DFT results

β-Si3N4 (P63/m), N vacancy (V_N), charge +2, spin 1/2, on the N site with 3 Si at a mean 1.73 Å, about Cs symmetry, nucleus: Si with 4 N at 1.72 to 1.76 Å, 2.96 Å from the atom with the most spin, mean of 4 alike
functional: r²SCAN on HSE06 geometries
remark: this charge is never the stable one
atomic spin population (Voronoi partitioning): 0.002 electrons

SiHCl2 adsorbed on Si-terminated C54-TiSi2(111) precovered with 8.8 Si per nm², 1.36 nm² cell
functional: rev-vdW-DF2
net Bader charge of the adsorbate: -0.03 e
adsorption-induced work function change: -0.01 eV
highest harmonic wavenumber of the adsorbate: 2167 cm⁻¹

gas-phase dissociative ionization e⁻ + WF6(PMe3) → WF6 + PMe3⁺ + 2 e⁻
functional: PBE0-D3(BJ)//ωB97X-D3(BJ)
remark: not checked against measurements
thermochemical threshold at 0 K: 8.27 eV

Si–O bond cleavage in Si(OSiH3)2(OCH3)-OSiH3 (a cluster model of SiO2) by F⁻ in aqueous solution, 3 extra explicit H2O, [etchant] = 1 M, associative pathway
functional: LC-ωPBE-D3(BJ)/SMD//B3LYP-D4
remark: this method missed its lab check; the change with temperature is unreliable
log10 of the pseudo-first-order Eyring rate constant per bond in s⁻¹ at 80 °C and 1 mol/L etchant: -2.5

Ti2AlC (P63/mmc), Ag hopping between interstitial positions
functional: optB86b-vdW on r²SCAN geometries
remark: not checked against measurements
migration barrier within the (001) plane: 0.26 eV
upper bound on the barrier to 3D long-range migration, Em: 7.84 eV
highest saddle-point energy along the Ag diffusion path relative to bulk Ag: 1.44 eV

Rh(C2H4)Cp adsorbed on Si-terminated MnP-type RhSi(011) (axes b < a < c)
functional: optB88-vdW//rev-vdW-DF2
remark: the same calculation in rev-vdW-DF2 missed its lab check
reaction energy of formation from solid rhodium, gaseous CH4 and gaseous H2: 6.40 eV

the reaction C2H2* → 2 CH* on Ru(10-11)
functional: harmonic transition-state theory on r²SCAN+rVV10//rev-vdW-DF2
remark: the same calculation in rev-vdW-DF2 missed its lab check on barriers
lg(k_fwd/s⁻¹) at 200 °C: 9.4
lg(k_fwd/s⁻¹) at 300 °C: 10.0
lg(k_fwd/s⁻¹) at 400 °C: 10.5
log10 of the reverse reaction rate per site in s⁻¹ at unit coverages and 300 °C: -2.0
common logarithm of the reaction probability per molecule striking the surface from the gas at 300 °C: 0.0

gaseous B(SiH3)3, name: tris(silyl)borane
functional: ωB97M-V//ωB97X-D3(BJ)
energy change of the cation on relaxation from the neutral geometry (with rearrangement): -1.28 eV
anion relaxation energy (E_relaxed − E_neutral geometry): -0.37 eV